DFT results

Q: What does r2SCAN on r2SCAN+rVV10 geometries give for a Cl atom (in Cl2HMoO; bonded to Mo; one of 2 alike) of reacted MoO2Cl2 (split into Cl2HMoO (with H from the slab, on Si) and O (on Si)) on Si(100)-(2×1), with one H on each dimer atom (coverage 0.85 per nm²) (remark: other products may be lower; less sure, as electrons probably drifted into a level that the hole pulls down)?
A: The final-state Bader charge of Cl, including the core-hole charge is 0.10 e and the adsorbate's uptake of Bader electrons in response to core ionisation (overstates the charge transfer) is 0.40.

Q: What does rev-vdW-DF2 give for SiMe3(NMe2) adsorbed on bare CoSi2(111), ending in a Si-Co-Si trilayer (non-dissociative adsorption, θ = 0.91 nm⁻²)?
A: The shortest interfacial N-Si bond, adsorbate N to substrate Si is 2.14 Å.

Q: What does harmonic transition-state theory on r2SCAN+rVV10//rev-vdW-DF2 give for the MoSi2(110) surface step CH2NH(a) → CH2N(a) + H(a) (tetragonal phase, Mo/Si-terminated) (remark: the same calculation in rev-vdW-DF2 missed its lab check on barriers)?
A: The 200 °C forward rate constant, log10(k/s⁻¹) is -2.2, the 300 °C forward rate constant, log10(k/s⁻¹) is 0.7, the 400 °C forward rate constant, log10(k/s⁻¹) is 2.6, the 300 °C reverse rate constant per site at unit coverages, log10(k/s⁻¹) is -0.5 and the log10 of the reaction probability per gas-surface collision at 300 °C is 0.0.

Task: estimate the HSE06 on r2SCAN geometries result for a Zn atom (bonded to 4 O at 1.92 to 2.02 Å) in amorphous InGaZnO4 quenched at 270 K/ps (quenched, defect-free, sample ID 8) (remark: such values missed their lab check; a learned potential made the glass).
Answer: ⁶⁷Zn quadrupolar coupling constant C_Q 17.3 MHz

Task: estimate the RPBE result for an isolated Mo adatom on W(110) whose top layer contains Ir at a fraction of 1/4 (remark: the same calculation in r2SCAN+rVV10 missed its lab check on metal adatoms; the added element's arrangement is assumed).
Answer: adatom adsorption energy, E_ads = E(slab+atom) − E(slab) − E(atom) -5.077 eV

Task: estimate the LDA result for cation-codoped polar orthorhombic ZrO2 containing Lu (3.12% of cation sites) and Ta (3.12% of cation sites) (stress-free, one SQS (Zr30LuTaO64), homogeneous switching, polar layers become spacers and spacers become polar) (remark: not checked against measurements).
Answer: ΔE between final and initial polarization states, E_final − E_initial, with dopants kept on their original sites -0.1 meV per formula unit and Ps along c (ΔP/2) 56.4 μC cm⁻²

Task: estimate the harmonic transition-state theory on optB88-vdW//rev-vdW-DF2 result for the reaction RhCp(CO)2* → Rh(CO)2* + (Cp)* on Rh(111) (remark: the same calculation in rev-vdW-DF2 missed its lab check on barriers; it probably has a faster way to split; DFT didn't follow the whole path).
Answer: 200 °C forward rate constant, log10(k/s⁻¹) 8.4, 300 °C forward rate constant, log10(k/s⁻¹) 9.1, 400 °C forward rate constant, log10(k/s⁻¹) 9.6, 300 °C reverse rate constant per site at unit coverages, log10(k/s⁻¹) 3.9 and log10 of the reaction probability per gas-surface collision at 300 °C 0.0

Q: What does transition-state theory on r2SCAN+rVV10 give for one Kr atom in borophosphosilicate glass (BPSG) with 3 B and 2 P atoms per 14 Si atoms (Si28B6P4O75 cell) (migration bottleneck in a single cell, within a ring of 5 Si, 1 B, 1 P and 7 O, nearest atom of the unperturbed glass 2.05 Å from the center, Kr–O the shortest contact at 2.66 Å) (remark: not checked against measurements; the glass is a bond-switching model; uncertain by an order of magnitude or more; a real film may be far more permeable)?
A: The log10(P in mol/m/s/Pa) for the given cell, dilute-gas regime, 25 °C is -40.4, the log10(P in mol/m/s/Pa) for the given cell, dilute-gas regime, 200 °C is -30.7, the log10(P in mol/m/s/Pa) for the given cell, dilute-gas regime, 400 °C is -25.8 and the log10(P in mol/m/s/Pa) for the given cell, dilute-gas regime, 900 °C is -20.8.

Task: estimate the PBEsol on HSE06 geometries result for Ag_i in quartz (silica) in P3_221, no. 154 (charge +2, spin 1/2, about C2 symmetry, nucleus: O with 2 Si at 1.64 to 1.66 Å and 1 Ag at 2.41 Å, 2.41 Å from the atom with the most spin, mean of 2 alike).
Answer: ¹⁷O A_iso -15.3 MHz, anisotropic part b of the ¹⁷O hyperfine interaction (A∥ = a_iso + 2b) -10.8 MHz, electric quadrupole interaction constant eQV_zz/h of O-17 -4.46 MHz and net spin within the atom's Voronoi cell 0.063 electrons

Task: estimate the rev-vdW-DF2 result for gaseous AlC4Cl2H9O, the monomer of Al3(C4H9O)3Cl6 (C4H9O has SMILES CCCC[O-]) (from the crystal with space group P-1, 4 formula units per primitive cell, an ordered model of a disordered crystal).
Answer: permanent electric dipole moment (μ) 2.13 D

Task: estimate the ωB97M-V//ωB97X-D3(BJ) result for the gas-phase dissociative electron attachment e⁻ + AsH2Et → AsH2 + C2H5⁻ (remark: not checked against measurements).
Answer: thermochemical threshold at 0 K 2.79 eV

Q: What does DD-PBE0 on HSE06 geometries give for the C_i–Al_Si complex in 4H-silicon carbide in P6_3mc, no. 186 (4H polytype, charge 0, spin 1/2, on the quasi-cubic site of Si, about Cs symmetry, nucleus: Si with 5 C at 1.84 to 1.98 Å, 1.98 Å from the atom with the most spin)?
A: The net spin within the atom's Voronoi cell is 0.047 electrons.

Task: estimate the HSE result for Ru_i in orthorhombic GeAsSe in Pnna, no. 52 (remark: the guest may have taken a host atom's site).
Answer: d_min(Ru–Ge), q = -2 2.32 Å

Q: What does optB88-vdW//rev-vdW-DF2 give for CH2C(C)NH2(ads) on Co(0001) (remark: the same calculation in rev-vdW-DF2 missed its lab check)?
A: The ΔEf (vs. CH4(g), NH3(g), H2(g)) is 3.27 eV.

Task: estimate the r²SCAN result for Ca/Hf co-doped rocksalt AlN with 4.17% Ca and 4.17% Hf on the cation sites (cell and ions relaxed to zero stress, single Al44Ca2Hf2N48 SQS cell) (remark: not checked against measurements).
Answer: a-axis lattice parameter 4.110 Å

Task: estimate the r²SCAN result for B_i in orthorhombic nickel monosilicide (NiSi) in Pnma, no. 62 (lowest-energy site, B coordinated by 4 Si and 6 Ni) (remark: rough, from a coarse k-mesh).
Answer: defect relaxation volume 5.6 Å³